RuSi2 (Fm-3m) was studied in MACE-MPA-0 (machine-learned potential), where its lowest optical phonon at the zone centre (negative if imaginary) equals 217.4 cm⁻¹.
Within r²SCAN, BiHgCa (F-43m) is found to have a lowest optical phonon at the zone centre (negative if imaginary) of 80.52 cm⁻¹.
Within MEAM (force field), PdCo<sub>2</sub> (P-3m1) is found to have a lowest optical phonon at the zone centre (negative if imaginary) of 156.8 cm⁻¹.
Within r²SCAN, ferroelectric TaLiO<sub>3</sub> (R3c) (under uniaxial strain of +1.5% in the [11-20] direction, other dimensions fixed) is found to have a lowest optical phonon at the zone centre (negative if imaginary) of 141.1 cm⁻¹.
Within SevenNet-0 (machine-learned potential), LiInO (C2/m) is found to have a lowest optical phonon at the zone centre (negative if imaginary) of -176.1 cm⁻¹.
Within GGA-PBEsol, wurtzite InP (P6<sub>3</sub>mc) (under uniaxial strain of +3% in the [0001] direction) is found to have a lowest optical phonon at the zone centre (negative if imaginary) of 53.41 cm⁻¹.
As measured, unstrained SrTe (Fm-3m) has a refractive index of 2.408 (at 589 nm). rock-salt SrTe (Fm-3m) (under uniaxial strain of +2% in the [111] direction) was studied in GGA-PBE, where its lowest optical phonon at the zone centre (negative if imaginary) equals 108.2 cm⁻¹, its mean electronic relative permittivity equals 5.923, its long-wavelength refractive index (mean over directions) equals 2.434 and its birefringence (extraordinary less ordinary index) equals 0.011.
Within GGA-PBEsol, Al<sub>3</sub>In<sub>2</sub>P<sub>2</sub>As<sub>3</sub> (R3m) is found to have a lowest optical phonon at the zone centre (negative if imaginary) of 39.31 cm⁻¹.